## CoNiAl2 in P4/mmm
DFT (r2SCAN) results
remark: doubtful: it includes the strain energy of another functional's geometry
energy relative to the composition-weighted average of NiAl and CoAl in their Pm$\bar{3}$m forms: -11.12 meV per atom